Computed values

At the DFT (PBE) level, Ti3Fe3SiAs2 (#189) shows a D_calc of 6.64 g/cm3, a ΔE vs. competing phases of 9 meV/atom, a cohesive energy of 5.30 eV/atom and a Fermi-level density of states of 0.47 per eV per atom.
According to DFT (r2SCAN), SrPtSn (#189) (no spin) has a D_calc of 9.21 g/cm3, a cohesive energy of 4.46 eV/atom and a Fermi-level density of states of 0.42 per eV per atom.
At the r2SCAN+rVV10 level, RbFeF3 (#166) shows a D_calc of 4.48 g/cm3, a ΔE vs. competing phases of 33 meV/atom and a cohesive energy of 4.37 eV/atom.
According to r2SCAN+rVV10, CuTe2Br (#14) has a D_calc of 5.74 g/cm3 and a cohesive energy of 2.89 eV/atom.